1. Gd-Y-Zn-Al compound Gd₂YZn₆Al₆ (Fmmm): DFT-PBEsol E_f -0.43 eV atom⁻¹
2. BaHfSe₃ (barium hafnium selenide) (Cmcm): optB88-vdW (remark: doubtful: it includes the strain energy of another functional's geometry) E_f -1.75 eV atom⁻¹
3. Fe-Pt-Ni compound Fe₃Pt₂Ni₇ (P4̄m2): MACE-MPA-0 (machine-learned potential) E_f -0.14 eV atom⁻¹
4. Rh-Pd-Cu compound RhPd₂Cu₅ (I4/mmm): MS-PBEl (remark: doubtful: it includes the strain energy of another functional's geometry) E_f -0.01 eV atom⁻¹
5. Ta-Mn-Rh compound TaMnRh₆ (P4/mmm): DFT-PBEsol E_f -0.34 eV atom⁻¹
6. Pd₁₀SeSn₂Te₃ (Amm2): PET-OMat-S (machine-learned potential) (remark: doubtful: it includes the strain energy of another functional's geometry) E_f -0.43 eV atom⁻¹
7. YCo₂AlC (yttrium cobalt aluminum carbide) (Cmcm): PET-OMat-S (machine-learned potential) E_f -0.42 eV atom⁻¹
8. CsRbCdNiF6 (F-43m): DFT-r2SCAN (remark: not the ground state) E_f -2.66 eV atom⁻¹
9. Ta-Pt-Zn compound TaPtZn₂ (P4mm): DFT-PBEsol E_f -0.33 eV atom⁻¹
10. FrAuSe (francium gold selenide) (Cmcm): DFT-r2SCAN E_f -0.85 eV atom⁻¹
11. ordered Ba₀.₅Sr₀.₅Au₂ (Immm): PET-OMat-S (machine-learned potential) E_f -0.75 eV atom⁻¹
12. Ti2W2AlC3 (P-6m2): DFT-r2SCAN E_f -0.44 eV atom⁻¹
13. Ga₂AlAs₃ (gallium aluminum arsenide) (P31m): GAM (remark: doubtful: it includes the strain energy of another functional's geometry) E_f -0.12 eV atom⁻¹
14. BiBrCa₄Te₂ (Cccm): BLYP+D3(BJ) (remark: doubtful: it includes the strain energy of another functional's geometry) E_f -1.78 eV atom⁻¹
15. SrZnO₂ (strontium zinc oxide) (R3̄m): DFT-HSE06 E_f -2.06 eV atom⁻¹
16. AuCoIn₆NiPd (Pm): SCAN (remark: doubtful: it includes the strain energy of another functional's geometry) E_f -0.22 eV atom⁻¹
17. AgCuGa2Se4 (Amm2): DFT-HSE06 E_f -0.57 eV atom⁻¹
18. YScAu2Ga2 (P-3m1): DFT-HSE06 (remark: doubtful: it includes the strain energy of another functional's geometry) E_f -0.86 eV atom⁻¹
19. MoCoNi₂Si₅ (molybdenum cobalt nickel silicide) (I4̄m2): DFT-r2SCAN E_f -0.28 eV atom⁻¹
20. TlLaCu₂Cl₆ (thallium lanthanum copper chloride) (R3̄): DFT-r2SCAN E_f -1.52 eV atom⁻¹
21. Na₂CdSnS₄ (sodium cadmium tin sulfide) (I4̄): r2SCAN-L (remark: doubtful: it includes the strain energy of another functional's geometry) E_f -0.94 eV atom⁻¹
22. AsBa₄F₄P₃Ru₄ (I4mm): DFT-r2SCAN E_f -2.21 eV atom⁻¹
23. IrNiSi (iridium nickel silicide) (P4/nmm): PET-OMat-S (machine-learned potential) E_f -0.49 eV atom⁻¹
24. CdHg₄Se₂Te₃ (I4̄m2): DFT-PBEsol E_f -0.21 eV atom⁻¹